Computed values

Task: estimate the r²SCAN+rVV10 result for the (10-1) surface of BiScS3 (P21/m) (remark: on (10−1), with the saddle 0.26 eV below the gas).
Answer: barrier to splitting gaseous H2S in the try's functional 0.00 eV